Calculated properties

[r2SCAN+rVV10] tetragonal-phase (P4mm) PbTiO3(001) with SrO-terminated SrRuO3(001) top and bottom contacts shorted together, 25-cation-layer film, TiO2 termination, SrRuO3 (cubic perovskite) strained to the film lattice, abrupt monodomain model (remark: the same calculation in HSE06 missed its lab check; sensitive to spin; carriers spilled into the film in r2SCAN+rVV10, so barriers and fields reflect a pinned band edge, not the interface): electron barrier (interface that the polarization points away from) = 1.74 eV, electron barrier (interface that the polarization points toward) = -0.31 eV, hole barrier (interface that the polarization points away from) = 0.22 eV, hole barrier (interface that the polarization points toward) = 2.28 eV
[r2SCAN+rVV10] PCl3 adsorbed on bare Ge(100), with buckled dimers (p(2×2)), coverage 0.78 per nm², intact (remark: at best metastable, as a reacted form is lower in r2SCAN+rVV10): net Bader charge on the adsorbate = -0.01 e, vacuum level shift on adsorption = -0.38 eV
[transition-state theory on HSE06-D3(BJ)//r2SCAN+rVV10] amorphous Ta2O5 with 4.7×10¹⁴ OH/cm², reaction O-H* + Hf(OiPr)4 → O-Hf(OiPr)3* + iPrOH (Hf(OiPr)4 = tetraisopropoxohafnium), 1.27 nm² slab cell, gas phase at 10 Pa (remark: r2SCAN+rVV10 missed its lab check on sticking probabilities; an upper limit; no saddle was found; one patch of a glass that a learned potential made; the path is probably at a poor site; the slab has a lower form): log10 of the reaction probability per collision (250 °C) = 0.0
[PBEsol + transition-state theory with r2SCAN vibrations] intermetallic HfAl [Cmcm], stoichiometric composition (remark: the same calculation in r2SCAN missed its lab check on diffusion in compounds; a lower path may exist): Arrhenius activation energy at 300 °C of the net-transport (not tracer) diffusivity of Al (along c) = 3.11 eV, log10 of the net-transport (not tracer) diffusivity of Al in cm²/s at 100 °C (along c) = -43.0, log10 of the net-transport (not tracer) diffusivity of Al in cm²/s at 300 °C (along c) = -28.3, log10 of the net-transport (not tracer) diffusivity of Al in cm²/s at 400 °C (along c) = -24.3
[DD-RSH-CAM] zinc telluride ZnTe [F-43m], Cu_i (remark: a lower state may be missing; the guest may have taken a host atom's site; a further charge may be stable; this method missed its lab check): lowest stable charge = -1 e
[PBEsol ΔSCF on HSE06 geometries] nitrided SiO2 on the (11-20) face of 4H-SiC, mean line of the regular O atoms inside the amorphous SiO2 in a stack (remark: one small model of the interface): core-level O 1s binding energy (from the valence band maximum of 4H-SiC, calibrated to one measured line) = 531.76 eV
[LAK on r2SCAN geometries] a-InGaZnO (In:Ga:Zn = 1:3:2), O atom (bonded to 1 In, 1 Ga and 1 Zn; to 1 In, 1 Ga and 2 Zn without the defect; 1.61 Å from the defect) at interstitial H (charge +1; as a hydroxyl; nearest metals Zn at 2.2 Å, Zn at 2.4 Å, Ga at 2.4 Å, Zn at 2.5 Å and Zn at 2.5 Å) (remark: such values missed their lab check; a learned potential made the glass; the sign means little, as η is near 1): quadrupole coupling C_Q of ¹⁷O = 3.64 MHz
[r2SCAN+rVV10] single neon atom on a suspended graphene membrane with one six-membered ring removed and the 6 pore-rim atoms replaced by nitrogen, permeation TS: deformation energy of the sheet = 0.00 eV, net spin moment = 0.00 μB